We ran r²SCAN on the (001) surface of Sr3Cd8Ge4 (I4/mmm) (ending in Cd over 2 Cd) and found that its E<sub>vac</sub> − E<sub>F</sub> is 3.50 eV.